crystal & system & theory & remark & result \\
\hline
bare W(110) surface & bis(ethylbenzene)molybdenum adsorbed on a full inhibitor layer of bis(dimethylamino)dimethylsilane (bound by SiMe2(NMe2)2 → SiC4H12N* + C2H6N*; 1.3 per nm²), 1.48 nm² periodic slab model & r2SCAN+rVV10 & - & shortest distance from the molecule's C to an inhibitor's H 2.54 Å; height of the precursor's Mo above the undisturbed layer's top heavy atom 3.0 Å; net Bader charge of the adsorbed molecule 0.05 e \\
amorphous HfO2 with 6.7 OH/nm² & methoxo(methyl)bis(methylcyclopentadienyl)hafnium adsorbed on a full inhibitor layer of aniline (bound by aniline + OH* → C6H6N* + H2O; 4.2 per nm²), less one molecule per cell,, 1.19 nm² periodic slab model & r2SCAN+rVV10 & one patch of a glass that a learned potential made & shortest distance from the molecule's C to an inhibitor's H 2.48 Å; height of the precursor's Hf above the undisturbed layer's top heavy atom 0.6 Å; net Bader charge of the adsorbed molecule -0.02 e \\
bare Ru(0001) surface & (ethylcyclopentadienyl)(pyrrolyl)ruthenium adsorbed on a full inhibitor layer of acetic acid (bound by AcOH → C2H3O2* + ½ H2; 7.6 per nm²), less one molecule per cell,, 1.57 nm² periodic slab model & r2SCAN+rVV10 & - & shortest distance from the molecule's C to an inhibitor's H 2.52 Å; height of the precursor's Ru above the undisturbed layer's top heavy atom 3.2 Å; net Bader charge of the adsorbed molecule 0.02 e \\